First-principles data

According to GGA-PBEsol, a neutral Si vacancy in SiSn (space group Fmmm) (32-atom cell) has an electronic density of states near the Fermi level (within about 0.4 eV) of 0.233 states/eV per atom.
According to GGA-PBEsol, neutral Mg_Ca in tetragonal Ca2MgZn4Ge3 (space group P-4m2) (simulation box of 30 atoms) has an electronic density of states near the Fermi level (within about 0.4 eV) of 0.227 states/eV per atom.
According to r²SCAN, Zn substituting for Ge in SrMg6Ge2 (space group P4/mmm) (1 in 8) has an electronic density of states near the Fermi level (within about 0.4 eV) of 0.302 states/eV per atom.
At the mBEEF level, As_P in cubic Ti4P3 (space group I-43d) (1 of 12 replaced) shows an electronic density of states near the Fermi level (within about 0.4 eV) of 0.669 states/eV per atom.
According to GGA-PBEsol, Br substituting for B (3-fold site) in Ti3B4 (space group Immm) (25% Br) has an electronic density of states near the Fermi level (within about 0.4 eV) of 0.403 states/eV per atom.
According to GGA-PBEsol, neutral Ir_i in orthorhombic HfIrGe (space group Pnma) (simulation box of 24 atoms) has an electronic density of states near the Fermi level (within about 0.4 eV) of 0.418 states/eV per atom.
At the HSE level, Cd_Si in C54 titanium disilicide (6.25% Cd substitution) shows an electronic density of states near the Fermi level (within about 0.4 eV) of 0.335 states/eV per atom.
According to DFT-LDA, I_Te in tetragonal Hf3Te2 (space group I4/mmm) (1 of 10 replaced) has an electronic density of states near the Fermi level (within about 0.4 eV) of 0.625 states/eV per atom.
According to LAK, Hf_Sc in rock-salt scandium nitride (space group Fm-3m) (6.25% Hf substitution) has an electronic density of states near the Fermi level (within about 0.4 eV) of 0.075 states/eV per atom.
According to GGA-PBEsol, a neutral Ba vacancy in Ba2ScSnO6 (space group Fm-3m) (30-atom cell) has an electronic density of states near the Fermi level (within about 0.4 eV) of 0.855 states/eV per atom.
According to r2SCAN+rVV10, neutral V_Cu in monoclinic CuIn4 (space group C2/m) (simulation box of 30 atoms) has an electronic density of states near the Fermi level (within about 0.4 eV) of 0.394 states/eV per atom.
At the AM05+SOC level, As_Pt in A15 Mo3Pt (space group Pm-3n) (25% As substitution) shows an electronic density of states near the Fermi level (within about 0.4 eV) of 0.794 states/eV per atom.
According to DFT-LDA, Mo_Ti in Ti2ZnN MAX phase (1 of 16 replaced) has an electronic density of states near the Fermi level (within about 0.4 eV) of 0.553 states/eV per atom.
According to GGA-PBEsol, a neutral Ag vacancy (site 2 of 2) in PdAuAg6 (space group P-6m2) (24-atom cell) has an electronic density of states near the Fermi level (within about 0.4 eV) of 0.297 states/eV per atom.
According to GGA-PBEsol, Mn_Mg (10-fold site) in rhombohedral Mg4AuSn (space group R-3m) (1 of 16 replaced) has an electronic density of states near the Fermi level (within about 0.4 eV) of 0.410 states/eV per atom, a spin polarization near the Fermi level of -9.99 % and a maximum atom-resolved spin moment of 4.042 μ_B.
According to GGA-PBEsol, Pd_Sb in famatinite Cu3SbS4 (space group I-42m) (1 of 4 replaced) has an electronic density of states near the Fermi level (within about 0.4 eV) of 0.405 states/eV per atom.
At the HSE level, neutral V_La in tetragonal KLaFe2O6 (space group P4/mmm) (simulation box of 40 atoms) shows an electronic density of states near the Fermi level (within about 0.4 eV) of 0.166 states/eV per atom, a spin polarization near the Fermi level of 27.82 % and a maximum atom-resolved spin moment of 3.490 μ_B.
According to r2SCAN+SOC, MgRh2Pt (space group P4/mmm) has an electronic density of states near the Fermi level (within about 0.4 eV) of 0.785 states/eV per atom.
According to r²SCAN, neutral P_As in triclinic Y6As2PTe3 (space group P-1) (simulation box of 36 atoms) has an electronic density of states near the Fermi level (within about 0.4 eV) of 0.343 states/eV per atom.
According to r2SCAN+SOC, hexagonal ZrIr3B4 (space group P63/m) has an electronic density of states near the Fermi level (within about 0.4 eV) of 0.273 states/eV per atom.
At the WC level, monoclinic Fe2Ni3 (space group C2/m) shows an electronic density of states near the Fermi level (within about 0.4 eV) of 0.980 states/eV per atom, a spin polarization near the Fermi level of -54.07 % and a maximum atom-resolved spin moment of 2.678 μ_B.
According to r²SCAN, Se_P (site 3 of 3) in orthorhombic La2Ni4GeP3 (space group Cmm2) (1 of 9 replaced) has an electronic density of states near the Fermi level (within about 0.4 eV) of 0.556 states/eV per atom.
At the SOGGA11 level, triclinic Hf2S2SeTe (space group P1) shows an electronic density of states near the Fermi level (within about 0.4 eV) of 0.140 states/eV per atom.
According to r²SCAN, neutral Cr_Ca in monoclinic Ca2Cr3O8 (space group C2/m) (simulation box of 26 atoms) has an electronic density of states near the Fermi level (within about 0.4 eV) of 0.359 states/eV per atom, a spin polarization near the Fermi level of 100 %, a total magnetic moment per cell of 16 μ_B and a maximum atom-resolved spin moment of 2.450 μ_B.
According to GGA-PBEsol, neutral V_S (next to 6 Y) in trigonal MgY2S3 (space group P-3m1) (simulation box of 24 atoms) has an electronic density of states near the Fermi level (within about 0.4 eV) of 0.339 states/eV per atom.
At the HISS level, neutral Zr_In in trigonal Zr8In2C3N3 (space group P-3m1) (simulation box of 48 atoms) shows an electronic density of states near the Fermi level (within about 0.4 eV) of 0.253 states/eV per atom.
According to rev-vdW-DF2, neutral V_Ta (site 1 of 2) in trigonal PtSnTa2Se8 (space group P3m1) (simulation box of 36 atoms) has an electronic density of states near the Fermi level (within about 0.4 eV) of 0.369 states/eV per atom.
According to r2SCAN+rVV10, B11 TiAu (space group P4/nmm) has an electronic density of states near the Fermi level (within about 0.4 eV) of 0.521 states/eV per atom.
At the r2SCAN+rVV10 level, Cu substituting for Mn (7-fold site) in LaMn3Ge2 (space group P63/mmc) (4.17% Cu) (remark: doubtful: the cells may be in different spin or electronic states, so their differences needn't come from the stated change) shows an electronic density of states near the Fermi level (within about 0.4 eV) of 0.725 states/eV per atom, a spin polarization near the Fermi level of -26.15 % and a total magnetic moment per cell of 69.77 μ_B.
At the HSE level, monoclinic Au2Ga5 (space group C2/c) shows an electronic density of states near the Fermi level (within about 0.4 eV) of 0.219 states/eV per atom.
At the r²SCAN level, trigonal Zn2Au10Ga9Sb9 (space group P3) (well-separated dopants) shows an electronic density of states near the Fermi level (within about 0.4 eV) of 0.342 states/eV per atom.
According to AM05, tetragonal HfTiIr4Zn2 (space group I-4m2) has an electronic density of states near the Fermi level (within about 0.4 eV) of 0.412 states/eV per atom.